{"compound": "AgHg2InTe4", "space_group": "I-42m", "system": "temperature: 300", "method": "HSE06+D3", "c-axis κl at T = 300 K obtained by solving the BTE at the HSE06 level [W/(m·K)]": 0.80}
{"compound": "ordered Mg₀.₂₅Hg₀.₅Cd₀.₂₅Te", "space_group": "I4̄2m, tetragonal", "system": "temperature: 300", "method": "HSE06", "c-axis κl at T = 300 K obtained by solving the BTE at the HSE06 level [W/(m·K)]": 1.06}